{"formula": "one S atom on free-standing graphene with a four-atom hole (one C and its three neighbours)", "xc": "r2SCAN+rVV10", "remark": "not checked against measurements; roughly relaxed, and needn't be a minimum or a saddle", "energy versus the free atom at the pore neck of the widest channel [eV]": 0.55}
{"formula": "clean CoSi2(111) with the surface stacking sequence Si/Co/Si", "case": "N atom (bonded to 2 C and Ta, and to Si of the surface) of intact adsorbed Ta(NMe2)5, coverage 0.91 per nm²", "xc": "PBEsol ΔSCF on r2SCAN+rVV10 geometries", "remark": "not checked against measurements; at best metastable, as a reacted form is lower", "core-level N 1s binding-energy shift (relative to N bonded to 2 C and Ta in gaseous Ta(NMe2)5, a mean over 5 such atoms, after adding the adsorbate-free surface's work function) [eV]": 1.26}
{"formula": "near-surface F out-diffusion in Mo(111)", "case": "1.9 F atoms/nm², from its most stable site up to 2.15 Å deep to that on the surface", "xc": "r2SCAN+rVV10 + harmonic transition-state theory on rescaled rev-vdW-DF2 geometries and vibrations", "remark": "not checked against measurements", "log₁₀ k (T = 200 °C, k in s⁻¹)": 2.8, "log₁₀ k (T = 300 °C, k in s⁻¹)": 4.5, "log₁₀ k (T = 400 °C, k in s⁻¹)": 5.7}
{"formula": "gaseous Bi(SiH3)", "case": "name: (silyl)bismuth", "xc": "binary-encounter-Bethe (BEB) theory on G0W0 levels//ωB97X-D3(BJ)", "remark": "this method missed its lab check", "peak electron-impact TICS [Å²]": 10.6}
{"formula": "amorphous indium gallium zinc oxide with an atomic ratio of In:Ga:Zn = 1:1:4", "case": "Zn atom (bonded to 4 O; 3.63 Å from the defect) at an O vacancy holding one H (charge +1; as H on metal; the missing O was bonded to 1 In and 3 Zn; nearest metals Zn at 1.8 Å, Zn at 1.8 Å, Zn at 2.0 Å, In at 2.4 Å and Ga at 3.6 Å)", "xc": "r2SCAN", "remark": "not checked against measurements; a learned potential made the glass; without the cell's charged background, about 0.2 eV higher per unit of positive charge; with the core hole its sign may differ", "initial-state ΔBE(Zn 1s) vs. the Zn mean in the defect-free film [eV]": 0.39, "initial-state ΔBE(Zn 1s) vs. the same atom without the defect [eV]": 0.00}
{"formula": "PH3 adsorbed on bare Si(111), with adatoms and rest atoms (2×2)", "case": "coverage 0.65 per nm², intact", "xc": "HSE06-D3//r2SCAN+rVV10", "remark": "the same calculation in r2SCAN+rVV10 missed its lab check; the gap nearly closes, so it's sensitive to the cell and method", "Ead (negative values indicate attraction to the surface) [eV]": -0.83}
{"formula": "OH-terminated amorphous Al2O3 (7.2 OH nm⁻²)", "case": "surface Al atom (bonded to 4 O, and to N of the adsorbate; 1.8 Å below the adsorbate-free surface's top heavy atom) beside intact adsorbed Hf(NEtMe)4, coverage 0.45 per nm²", "xc": "r2SCAN ΔSCF on r2SCAN+rVV10 geometries", "remark": "its lab check passed, but had no case like this; one small patch, and a learned potential made the glass; the surface is metastable, as it has a lower form; at best metastable, as a reacted form is lower", "Al 2p3/2 CLS relative to the substrate component [eV]": 0.22, "Al 2p3/2 initial-state shift vs. the substrate line [eV]": 0.33, "final-state term of ΔEB(Al 2p3/2) relative to the substrate peak [eV]": -0.11}
{"formula": "reaction Hf(CpH)(NH2)Cl2* → Hf(CpH)(NH2)Cl* + Cl* on Hf/N-terminated HfN(100)", "xc": "rev-vdW-DF2", "remark": "this method missed its lab check", "ETS − EIS, with the adsorbed reactant as initial state [eV]": 0.31}
{"formula": "reaction Mo((CH3)3CN)(N(CH3)2)* → Mo(N(CH3)2)* + (CH3)3CN* on Mo/Si-terminated tetragonal MoSi2(110)", "xc": "r2SCAN+rVV10//rev-vdW-DF2", "remark": "the same calculation in rev-vdW-DF2 missed its lab check; no saddle, and the path may rise further", "top of the proposed energy profile, referenced to the adsorbed reactant [eV]": 0.87}
{"formula": "interstitial Mo atom in densified a-SiO2", "case": "charge 0, mean over cells", "xc": "DD-PBE0 on r2SCAN geometries", "remark": "not checked against measurements; the glass is a bond-switching model", "ΔE‡ for 10 Å migration from the lowest-energy site [eV]": 2.60}
{"formula": "2D In2Te3 monolayer of the α-In2Se3 structure type", "case": "relaxed from a polar start, fourfold metal below and sixfold above", "xc": "r2SCAN+rVV10", "remark": "not checked against measurements", "distance from 4-fold coordinated indium to the nearest tellurium atom [Å]": 2.72, "maximum In-Te distance for In with 4 neighbors [Å]": 2.84, "distance from 6-fold coordinated indium to the nearest tellurium atom [Å]": 2.90, "maximum In-Te distance for In with 6 neighbors [Å]": 3.08}
{"formula": "gallium monoarsenide", "case": "Ta at an interstitial site (Ta_i), in its lowest form at each charge", "xc": "HSE06", "remark": "a charge isn't stable at this strain", "formation energy relative to the unstrained crystal at +1.5% hydrostatic volume strain, defect charge 0 [meV]": -80, "ΔEf at +2% biaxial strain in the (001) plane, lowest-energy defect orientation, q = 0 [meV]": -134, "change in defect formation energy at +1% strain under uniaxial stress along [110] for charge state 0, most favorable orientation [meV]": -54}